When PdNi5 (C2/m, No. 12) is calculated with EAM (force field), the bulk modulus is 169 GPa.